Simulation summary

LAK on r2SCAN geometries predicts that an O atom (of a hydroxyl; neighbours Zn at 2.08 Å (which has 4 O), In at 2.20 Å (5 O), In at 2.21 Å (6 O); H at 0.975 Å; 0.98 Å from the defect) at interstitial H (charge -1; as a hydroxyl; nearest metals In at 2.5 Å, Zn at 2.5 Å, In at 2.8 Å, Ga at 2.9 Å and In at 3.0 Å) in a-InGaZnO₄ (low density, 4.75 g/cc) (remark: such values missed their lab check; a learned potential made the glass; metals trap two of the electrons, and in HSE06 such forms are almost never as stable as charge +1) has a quadrupole coupling C_Q of ¹⁷O of -6.60 MHz and a field-gradient asymmetry η of 0.32.